Computed values

With PBEsol, we obtain for Nb6GaPt (Pm-3, cubic) a DOS within ~0.4 eV of EF of 1.160 states/eV per atom.

With PBEsol, we obtain for ZrTi2NiSi4 (Pm, monoclinic) a DOS within ~0.4 eV of EF of 0.569 states/eV per atom.

With MS2, we obtain for cubic zirconium monocarbide a DOS within ~0.4 eV of EF of 0.151 states/eV per atom.

With LAK, we obtain for Cu3Sn (P63/mmc) a DOS within ~0.4 eV of EF of 0.252 states/eV per atom.

With SCAN, we obtain for Mo4AlRuN2 (P-6m2) (2 + 2 superlattice) a DOS within ~0.4 eV of EF of 0.631 states/eV per atom.

With WC+SOC, we obtain for ScPd (Pm-3m, cubic) a DOS within ~0.4 eV of EF of 0.721 states/eV per atom.

With r2SCAN, we obtain for Hf2Sc2IrNi2Zn (R-3m, rhombohedral) (superlattice with 2/2 periodicity) a DOS within ~0.4 eV of EF of 0.677 states/eV per atom.

Calculations on OsMnSn4 (I422, tetragonal) with MS-PBEl yield a DOS within ~0.4 eV of EF of 0.436 states/eV per atom, a spin polarization around the Fermi energy of -22.31 % and a maximum site-projected spin moment of 2.936 μ_B.

Calculations on YSn (Cmcm, orthorhombic) with rMS-RPBEl yield a DOS within ~0.4 eV of EF of 0.537 states/eV per atom.

With AM05, we obtain for SrNiPdGaSi (Pma2, orthorhombic) (superlattice with 2/2 periodicity) a DOS within ~0.4 eV of EF of 0.604 states/eV per atom.

With PBEsol, we obtain for Sc2Rh4Ni2BC (P4/mmm, tetragonal) (superlattice with 1/1 periodicity) (remark: doubtful: the average over energy may be far from the value at the Fermi level itself, and can even change the other way) a DOS within ~0.4 eV of EF of 0.477 states/eV per atom.

With PBEsol, we obtain for TaMoIrRh (Pmmm, orthorhombic) a DOS within ~0.4 eV of EF of 0.768 states/eV per atom.

Calculations on Sc4Mn4Si3Ge (Pm, monoclinic) with HSE06 yield a DOS within ~0.4 eV of EF of 0.413 states/eV per atom, a spin polarization around the Fermi energy of -48.48 % and a maximum site-projected spin moment of 4.070 μ_B.

Calculations on Fe2CuCo2NiCd2 (P-4m2) with PBEsol yield a DOS within ~0.4 eV of EF of 0.719 states/eV per atom, a spin polarization around the Fermi energy of -49.87 % and a maximum site-projected spin moment of 2.776 μ_B.

With r2SCAN, we obtain for Nb2Te2Se (C2/m, monoclinic) a DOS within ~0.4 eV of EF of 0.377 states/eV per atom.

With r2SCAN, we obtain for Zr4CN2 (I-4m2, tetragonal) a DOS within ~0.4 eV of EF of 0.504 states/eV per atom.

With PBEsol+SOC, we obtain for NaTmSe2 (R-3m, rhombohedral) a DOS within ~0.4 eV of EF of 1.639 states/eV per atom, a maximum site-projected spin moment of 1.419 μ_B and a largest single-atom μ_orb (magnitude) of 2.488 μ_B.

Calculations on HfZrN (P2/m, monoclinic) with PBEsol yield a DOS within ~0.4 eV of EF of 0.709 states/eV per atom.

With optPBE-vdW, we obtain for Ni6MnBi (R-3m, rhombohedral) (superlattice with 2/2 periodicity) a DOS within ~0.4 eV of EF of 0.963 states/eV per atom, a spin polarization around the Fermi energy of 4.97 % and a maximum site-projected spin moment of 3.259 μ_B.

With vdW-DF-cx, we obtain for ScSb (P63/mmc) a DOS within ~0.4 eV of EF of 0.248 states/eV per atom.

With WC, we obtain for Ti6NiPt (Pm-3, cubic) (superlattice with 1/1 periodicity) a DOS within ~0.4 eV of EF of 1.302 states/eV per atom.

Calculations on LaScZr2P4 (P21/m, monoclinic) (superlattice with 2/2 periodicity) with r2SCAN yield a DOS within ~0.4 eV of EF of 0.336 states/eV per atom.

With PBEsol, we obtain for Er2SbSe (R-3m) (remark: doubtful) a DOS within ~0.4 eV of EF of 2.913 states/eV per atom.

With PBEsol, we obtain for TiAlRu (Pmma, orthorhombic) (superlattice with 2/2 periodicity) a DOS within ~0.4 eV of EF of 0.660 states/eV per atom, a Hill-averaged shear modulus GH of 65.13 GPa, an E_Hill of 170.8 GPa, a Poisson's ratio νH in the Hill approximation of 0.311, a longitudinal wave velocity of the polycrystalline aggregate of 6.011 km/s and a vt (polycrystal) of 3.146 km/s.

Calculations on TiAu5 (Cmmm) with r2SCAN yield a DOS within ~0.4 eV of EF of 0.603 states/eV per atom, a spin polarization around the Fermi energy of 28.68 % and a maximum site-projected spin moment of 0.773 μ_B.

With mBEEF, we obtain for HfZr6In (P-6m2) a DOS within ~0.4 eV of EF of 0.958 states/eV per atom.

With rev-vdW-DF2, we obtain for TaSeS (R3m, rhombohedral) (superlattice with 2/2 periodicity) a DOS within ~0.4 eV of EF of 0.486 states/eV per atom.

With r2SCAN, we obtain for Ta2Co (I4/mcm, tetragonal) a DOS within ~0.4 eV of EF of 0.871 states/eV per atom.

With r2SCAN, we obtain for LaYNi2Au (Amm2, orthorhombic) (superlattice with 3/3 periodicity) a DOS within ~0.4 eV of EF of 0.715 states/eV per atom.

With LDA, we obtain for CrFePt6 (P4/mmm, tetragonal) (superlattice with 1/1 periodicity) a DOS within ~0.4 eV of EF of 1.254 states/eV per atom, a spin polarization around the Fermi energy of 9.53 %, a maximum site-projected spin moment of 3.016 μ_B and a mL (most magnetic element) of 0.115 μ_B.

With optB88-vdW, we obtain for ScCuSi (P63/mmc, hexagonal) a DOS within ~0.4 eV of EF of 0.480 states/eV per atom.

Calculations on Ir3PtCoNi (Pm) (1 + 1 superlattice) with HSE06 yield a DOS within ~0.4 eV of EF of 0.593 states/eV per atom.